First-principles data

Calculations on Ca1 Ga1 Ir1 Zn1 [Cmc2$_{1}$, orthorhombic] with r2SCAN yield a density of states at the Fermi level with spin-orbit coupling of 0.50 per eV per atom.
With r2SCAN+rVV10, we obtain for Ca1 In2 Sb1 [P4/mmm, tetragonal] a density of states at the Fermi level with spin-orbit coupling of 0.40 per eV per atom.
Calculations on UAsS [P4/nmm] with r2SCAN yield a density of states at the Fermi level with spin-orbit coupling of 0.60 per eV per atom.
With r2SCAN, we obtain for CuAs2Te [C2/m] a density of states at the Fermi level with spin-orbit coupling of 0.36 per eV per atom.
With r2SCAN, we obtain for Hf1 Pd2 Pt1 [Cmcm, orthorhombic] a density of states at the Fermi level with spin-orbit coupling of 0.24 per eV per atom.
Calculations on Cu1 Hf4 P2 Pd1 [Pm, monoclinic] with r2SCAN yield a density of states at the Fermi level with spin-orbit coupling of 0.50 per eV per atom.
Calculations on Ca2 Pt3 Si5 [Ibam, orthorhombic] with r2SCAN yield a density of states at the Fermi level with spin-orbit coupling of 0.27 per eV per atom and a binding energy per atom relative to free atoms (SOC included) of 5.16 eV per atom.
Calculations on Hf2 Mg1 Sc2 [P$\bar{3}$m1, trigonal] with r2SCAN yield a density of states at the Fermi level with spin-orbit coupling of 0.66 per eV per atom and a binding energy per atom relative to free atoms (SOC included) of 4.34 eV per atom.
With r2SCAN, we obtain for Co2 Mn1 N1 Pt1 [P4/mmm, tetragonal] a density of states at the Fermi level with spin-orbit coupling of 0.53 per eV per atom and a binding energy per atom relative to free atoms (SOC included) of 4.75 eV per atom.
With r2SCAN, we obtain for Sc2AuZn16 [R3m] a density of states at the Fermi level with spin-orbit coupling of 0.28 per eV per atom.
With r2SCAN, we obtain for Pd2SbTe2 [C2/m] a density of states at the Fermi level with spin-orbit coupling of 0.46 per eV per atom.
With r2SCAN, we obtain for In2 Sn4 Sr3 [C2/m, monoclinic] a density of states at the Fermi level with spin-orbit coupling of 0.39 per eV per atom.
Calculations on YPt2B [P6222] with r2SCAN yield a density of states at the Fermi level with spin-orbit coupling of 0.17 per eV per atom and a binding energy per atom relative to free atoms (SOC included) of 6.22 eV per atom.
Calculations on Pa1 Rb4 Sc3 Se8 [R$\bar{3}$m, rhombohedral] with r2SCAN+rVV10 yield a density of states at the Fermi level with spin-orbit coupling of 0.56 per eV per atom.
With r2SCAN, we obtain for B2 C1 Ir2 Np1 [I4/mmm, tetragonal] a density of states at the Fermi level with spin-orbit coupling of 0.43 per eV per atom.
Calculations on Ga1 Pt2 Sn3 Sr2 [Cm, monoclinic] with r2SCAN yield a density of states at the Fermi level with spin-orbit coupling of 0.35 per eV per atom.